First-principles data

With DFT-r2SCAN, we obtain for the (001) facet of YP₃O₉ in No. 11 (top layer YO, then O and 2 O) an energy of filled surface states above the top of the valence band of 0.90 eV, an offset of the empty surface band minimum below the bulk CBM of 1.14 eV and an average surface stress (fxx + fyy)/2 (positive in tension) of -0.1 N/m. Calculations on the arsenic vacancy in BaAs₂O₆ in No. 15 (Wyckoff position 4e (0, 0.69, 0.25), at the chemical potential limit most favorable to the defect) with r2SCAN with HSE06 band edges yield a formation energy (EF = Eg/2) of 5.17 eV. Calculations on a fluorine–tin defect pair (Fᵢ–Sn(Ga)) in InGaZnO₄ in No. 10 (alloy with ordered site occupancy) with DFT-HSE06 (remark: shallow levels aren't counted) yield an upper limit of the stable charge-state range of 1 e and a lowest stable net charge of 0 e. Calculations on a nitrogen dopant on a sulfur site in Tl₄SiS₄ in No. 9 (4a (0.47, 0.06, 0.62), allowed μi giving the lowest defect ΔHf) with r2SCAN+rVV10 with HSE06 band edges (remark: further charges may be stable) yield a formation energy in the +1 charge state with the Fermi level at the valence band maximum of 2.63 eV, a formation energy in the -1 charge state with the Fermi level at the valence band maximum of 3.62 eV, a formation energy in the -2 charge state with the Fermi level at the valence band maximum of 6.15 eV and a formation energy in the -3 charge state with the Fermi level at the valence band maximum of 8.54 eV. Calculations on Zr on Sc's site in Sc2S3 in P-1 (site 2i at 0.33 0.84 0.48) with r2SCAN with HSE06 band edges (remark: further charges may be stable) yield a number of singly occupied orbitals in the +1 charge state of 0.00 and a number of singly occupied orbitals in the 0 charge state of 1. Calculations on a silicon antisite on the magnesium site in bridgmanite (MgSiO₃) in No. 62 (in the growth environment that most promotes this defect) with r2SCAN with HSE06 band edges (remark: further charges may be stable) yield a formation energy in the +2 charge state with the Fermi level at the valence band maximum of -5.23 eV, a formation energy in the +1 charge state with the Fermi level at the valence band maximum of -0.35 eV, a formation energy in the 0 charge state with the Fermi level at the valence band maximum of 5.10 eV, a formation energy in the -1 charge state with the Fermi level at the valence band maximum of 12.27 eV and a formation energy in the -2 charge state with the Fermi level at the valence band maximum of 19.31 eV. Calculations on the (110) facet of MnGeO₃ in No. 15 (top layer O, then Mn, from the bulk band edges) with DFT-HSE06 yield an ionization potential (IP) of 6.54 eV. With PBE0, we obtain for C on O's site next to Si on Al's site in α-Al2O3 in R-3c (remark: C_O–Si_Al(+5) has rearranged away from the named sites; C_O–Si_Al(+5) may not be converged; the host may rearrange around C_O–Si_Al(+5)) a (5+/3+) level relative to the valence band maximum of 1.90 eV. With r2SCAN+rVV10 with HSE06 band edges, we obtain for As on S's site in Pd3P2S8 in P-3m1 (site 6i at 0.18 0.82 0.19, in the growth that favours it most) a formation energy (EF = Eg/2) of 1.38 eV. Calculations on a sulfur dopant on a nitrogen site in Hf₂N₂Se in No. 194 with DFT-HSE06 yield a (+/0) level relative to the valence band maximum of 1.46 eV and a (+/0) level's depth below the conduction band minimum of 0.01 eV. With DFT-r2SCAN, we obtain for the (110) facet of ordered NbW₀.₂₅Mo₀.₇₅ in No. 123 (top layer Nb₄WMo₃, then Nb₄WMo₃) a work function φ of 4.53 eV. Calculations on the (001) facet of AgCuGeSe₃ in No. 9 (top layer Cu, then Ag) with DFT-r2SCAN yield a work function φ of 4.88 eV. Calculations on a vacancy–silicon defect pair (V(Hf)–Si(Hf)) in polar orthorhombic HfO₂ in No. 29 with DFT-HSE06 (remark: the host may rearrange around Si_Hf–v_Hf(0); shallow levels aren't counted) yield an upper limit of the stable charge-state range of 0 e. Calculations on the (110) facet of spinel MgGa₂O₄ in No. 227 (top layer half a plane of O, then half a plane of Ga, half a plane of O and MgGaO₂) with DFT-r2SCAN yield an E_surf of 1.77 J m⁻². Calculations on the (301) facet of LiRuO₂ in No. 58 (top layer LiRuO₂, then LiRuO₂) with DFT-r2SCAN yield an E_surf of 1.76 J m⁻². Calculations on hydrogen at an interstitial site in As₂Se₂S in No. 12 with r2SCAN+rVV10 with HSE06 band edges yield a zero-phonon line for hole capture in charge state -1 of 0.58 eV and a dFC (hole capture, initial charge state -1) of 0.48 eV.